Simulation summary

## LaY₂Pd (P4/mmm)
DFT (r2SCAN) results
electric field gradient V_zz at Pd: -1.47 ×10²¹ V/m²
EFG asymmetry parameter η at the Pd site: 0.00
absolute value of the nuclear quadrupole coupling constant of palladium: 23.4 MHz
highest NQR transition frequency for Pd: 7.03 MHz